{"formula": "B₃PAsSb", "sg": "Cm, #8", "case": "-0.8% uniaxial strain along [100]", "xc": "r2SCAN", "remark": "without LO-TO splitting", "highest phonon wavenumber at q = 0 (without LO–TO splitting) [cm-1]": 773}